When bismuth oxysulfide (space group No. 58) is calculated with a model fitted to full electron-phonon transport (PBEsol, on bands fitted to HSE06's, with spin-orbit coupling), the highest direction-averaged hole power factor (PF), modeled by a fit to full matrix elements is 5.9 μW/(cm K²) and the n-type PF_max (averaged over directions, model fitted to full electron-phonon matrix elements) is 3.3 μW/(cm K²).

When ReRuOsB₆ (space group No. 164) is calculated with r2SCAN, with independent particles, the imaginary refractive index k of the film at 248 nm is 2.30 and the optical constant n of the film at a wavelength of 248 nm is 2.88.

We ran LDA against the same mixture relaxed again on Ni₅O₄S (space group No. 194) (compare: mixture) and found that its energy above the competing phase assemblage in the local-density approximation is 46 meV/atom.

We ran linear response in r2SCAN on LiMgB₃ (space group No. 166) (spin-orbit: if heavy) and found that its total EPC strength is 0.64.

We ran r2SCAN+U on NiCr2O7 (space group P63/m) and found that its K0 is 28 GPa.

We ran r2SCAN+rVV10 on Nd2Te3 (space group Pnma) and found that its formation energy from the elements is -1.7 eV per atom. Experiment gives Nd2Te3 (phase not stated) a formation enthalpy of -190 kcal/mol (298 K).

When YMn₂H (space group No. 5) is calculated with r²SCAN, the formation energy from the elements is -0.2 eV per atom.

When the (001) surface plane of SrCdSn₂O₆ (space group No. 2) is calculated with r²SCAN, the ionization potential (IP) is 4.8 eV.